Calculated properties

Task: estimate the r2SCAN result for ZrMn6GaSi5 in P-6m2.
Answer: elastic constant C13 70.62 GPa, elastic constant C33 373.8 GPa, elastic constant C44 110.6 GPa, largest spin moment on one atom 2.323 μB, Poisson's ratio (Hill average) 0.208 and longitudinal speed of sound in a polycrystal 7.344 km/s

Q: What does SCAN give for MgLaNi2As2 in P-3m1?
A: The formation energy is -0.86 eV per atom.

Q: What does PBEsol+D3(BJ) give for ScPdSb2 in P4/nmm?
A: The formation energy is -0.77 eV per atom.

Task: estimate the PBEsol result for Ba4Ni in Pm-3m.
Answer: theoretical band gap 0.00 eV

Task: estimate the HSEsol result for Sb2AsS2 in C2/m (under biaxial strain of +2.25% in the (001) plane).
Answer: theoretical band gap 0.50 eV

Q: What does r2SCAN give for Nb3Mo2Ru in Cmmm (under biaxial strain of -1.5% in the (001) plane)?
A: The lattice constant a is 4.451 Å, the lattice constant b is 13.39 Å, the lattice constant c is 6.467 Å, the density is 9.856 g/cm³, the mean distance to the nearest neighbour is 2.745 Å and the shortest distance from Ru to its first shell of neighbours is 2.745 Å.

Q: What does PET-OMat-S (machine-learned potential) give for Sc2AuAl4Ge2 in I4/mmm (remark: without LO-TO splitting)?
A: The highest zone-center phonon frequency is 306 cm⁻¹.

Q: What does HSE06 give for Ti2PdNi3Al2 in P3m1?
A: The density of states within about 0.2 eV of the Fermi level is 0.492 states/eV per atom.